Within HSE06 hybrid DFT, monoclinic BaAgCrTe₃ (space group P2₁/m, monoclinic) (opposite spins on successive (010) layers) is found to have a calculated Eg (direct) of 0.872 eV and a maximum spin magnetic moment on a single atom of 3.479 μ_B. SnSeO (space group P31) (-0.5% biaxial strain in the (0001) plane) was studied in HSE06 hybrid DFT, where its calculated Eg (direct) equals 2.365 eV. Within HSE06 hybrid DFT, NaCaTlSn (space group F-43m) is found to have a calculated Eg (direct) of 0.539 eV. Within r2SCAN meta-GGA, lonsdaleite Ge (remark: doubtful: the gap is so narrow that the bands may be crossed or inverted) is found to have a calculated Eg (direct) of 0.071 eV.